DFT results

Formula  Symmetry  Functional  Remark  Formation energy per atom [eV/atom]
Hg3Mg2SSe4  R3m  MACE-MPA-0 (machine-learned potential)  -  -0.63
AlCu5  P2/m  PBEsol  -  -0.09
Co2B3  P63/mmc  r²SCAN  -  -0.05
AlFeBi2O6  P4/mmm  HSE06  doubtful: it includes the strain energy of another functional's geometry  -1.62
C6H8Ga2O4  P-1  LDA  doubtful: it includes the strain energy of another functional's geometry  -0.69
Al3Ru4Ti  P4/mmm  HSE06  doubtful: it includes the strain energy of another functional's geometry  -0.92
NiTaGe  Pnma  TPSS  doubtful: it includes the strain energy of another functional's geometry  -0.48
AuPd2In2  I4mm  rMS-RPBEl  doubtful: it includes the strain energy of another functional's geometry  -0.24
ZnNi2Co  P4/mmm  MS-B86bl  -  -0.09
Ga3Co4Fe  P4/mmm  SOGGA11  -  -0.20
CoFeZrSi  P4222  PBEsol  -  -0.41
TiMgN2  I41/amd  LDA  -  -1.67
Bi4Au4Ca  I4/m  PBEsol  -  -0.24
NiLaSb  P63/mmc  PBEsol  -  -0.88
W2TiSe6  P-6m2  rVV10  -  -0.60
MgPbZn2Te4  Amm2  PET-MAD-S 1.6 (machine-learned potential)  -  -0.57
KLaAs  Imm2  LDA  doubtful: it includes the strain energy of another functional's geometry  -0.58
AgRb2Fr3SbP  R3m  PBEsol  -  -0.27
CuNa2SbS4  I-42m  PET-MAD-S 1.6 (machine-learned potential)  -  -0.67
Cu11Rh  C2/m  r²SCAN  -  0.00
Cd2Hg2SeTe3  P3m1  vdW-DF3-opt2  -  -0.23
TaZr5  P-62m  LAK  doubtful: it includes the strain energy of another functional's geometry  0.12
AgCoBa2N2  Pmmm  PET-OMat-S (machine-learned potential)  -  -0.27
SnLa4PTe2  P2/m  HSE06  -  -1.64